| compound | case | functional | remark | result |
|---|---|---|---|---|
| W substituting for Si at the coincidence interface of C54 TiSi2(001) with bcc Ta(110) | one solute atom per 1.18 nm², matched at 6:15 surface cells, rotated by 10.7°, Ta strained by 1.6% and 0.2%, with a the shortest axis and c the longest | r²SCAN | this method missed its lab check; an idealized interface, with no sites tried inside the Ta; the conductor would break within itself first | Rice-Wang change in the work of separation per solute atom (negative if embrittling) (solute on the Ta fracture surface) 2.22 eV; change in the work of separation per area (solute on the Ta fracture surface) 0.30 J/m² |
| Sb at the coincidence-site interface joining Mo(110) to TiN(001) | one solute atom per 0.84 nm², matched at 12:10 surface cells, rotated by 26.2°, TiN strained by -1.9% and -4.1% | PBEsol | the same calculation in r2SCAN missed its lab check; an idealized interface, with no sites tried inside the TiN; the fracture surfaces are metastable | Rice-Wang change in the work of separation per solute atom (negative if embrittling) (solute on the TiN fracture surface) 0.75 eV |